| formula | space group | system | functional | remark | lowest q = 0 optical phonon frequency ν$_{opt}$ (minus sign if imaginary) [cm-1] |
|---|---|---|---|---|---|
| AlBP2 | P3m1 | - | PET-MAD-S 1.6 (machine-learned potential) | - | 141.0 |
| VSSe | - | isolated sheet | PBE | - | 152.2 |
| SnSi4Ge5 | I-4 | - | PET-OMat-S (machine-learned potential) | - | 92.63 |
| PbGeC$_2$ | P$\bar{4}$m2, tetragonal | +2% uniaxial strain along [110], other dimensions held | PBE+D3 | - | 139.1 |
| beta-quartz SiO$_2$ | - | - | non-SCC DFTB (tight binding) | - | -52.47 |
| NbAs | I4$_1$md, tetragonal | - | PET-OMAD-S (machine-learned potential) | - | 139.1 |
| InTe | Fm$\bar{3}$m, cubic | +1% biaxial strain in the (001) plane, other dimensions held | PBE | - | 66.97 |
| Sr$_2$SiMnO$_6$ | P$\bar{3}$m1, trigonal | - | CHGNet 0.3.0 (machine-learned potential) | not the ground state | -75.57 |
| ZnCdSe$_2$ | R3m, rhombohedral | +2% biaxial strain in the (0001) plane, other dimensions held | PET-OMAD-S+D3(BJ) (machine-learned potential) | - | 43.15 |
| Cd$_4$SeTe$_3$ | P3m1, trigonal | +2% biaxial strain in the (0001) plane, other dimensions held | MACE-MPA-0 (machine-learned potential) | - | 24.96 |
| B2NAs | P-4m2 | - | LDA | - | 312.5 |
| Pb2CGe | P63mc | - | PET-OMat-S (machine-learned potential) | - | 21.62 |